First-principles data

* Sc2RuPt (No. 123), biaxial ε∥ = +3%, (100) plane: HSE06 calculated band gap 0.00 eV
* Li2AlH5 (No. 123): evGW0@PBEsol calculated band gap 3.55 eV
* Mg2Cd2STe3 (No. 8), biaxial ε∥ = -3.6%, (001) plane: DD-r2SCANH calculated band gap 2.47 eV
* PbZnSn2Se4 (No. 47), same cell size and shape as PbCdSn2Se4: HSE06 calculated band gap 0.00 eV
* OsPdAs (No. 216): HSE06 calculated band gap 0.00 eV
* Zr2PtCuAl4 (No. 38): r2SCAN calculated band gap 0.00 eV
* GaAl2As2Sb (No. 119), +2.25% [100] uniaxial strain, lateral dimensions fixed: HSE06 calculated band gap 1.47 eV
* MoV2C2 (R-3m): AM05 calculated band gap 0.00 eV
* In2GeSTe2 (No. 156): LDA (remark: doubtful: it relaxed to a cell whose proportions differ from the given one's by over 8%) calculated band gap 0.00 eV
* Na2CaHfTe4 (No. 10): HISS+SOC calculated band gap 0.93 eV
* Nb4Ni4SiGe3 (No. 107): HSE06 calculated band gap 0.00 eV
* MnPd2PtO6 (No. 65), biaxial ε∥ = -0.75%, (001) plane: WC calculated band gap 0.00 eV
* CaTa2O6 (P4/mmm), on the lattice of SrTa2O6: HSEsol calculated band gap 3.37 eV; vs lab value: unstrained CaTa2O6 (phase not stated): band gap 4.0 eV
* RbK3Zn2As2H2 (No. 6): GW (G0W0@PBEsol) calculated band gap 2.46 eV
* KICl2 (P63/mmc): AM05 calculated band gap 1.98 eV
* AlAsSnSe (No. 156): DD-RSH-CAM calculated band gap 1.36 eV
* MgBeSi2As4 (No. 82): HSEsol calculated band gap 1.73 eV
* Li7TaO6 (No. 146), under uniaxial strain of -1.2% in the [0001] direction: GW (G0W0@PBE) calculated band gap 6.65 eV
* Te4O9 (R-3): rVV10 calculated band gap 1.98 eV
* pseudobrookite magnesium dititanate: DD-r2SCANH calculated band gap 5.28 eV; vs lab value: band gap 3.4 eV (pseudobrookite)
* moganite (silica) (No. 15): DD-PBE0 calculated band gap 10.36 eV; vs lab value: SiO2 (quartz, P3121): band gap 9.0 eV (approximate)
* SnSTe (I212121), -3% uniaxial strain along [100]: DD-RSH-CAM+SOC calculated band gap 2.08 eV
* CsLiHgSe2 (No. 119): PBEsol+D3 calculated band gap 0.86 eV
* K2AuI (No. 225): ωB97X calculated band gap 6.84 eV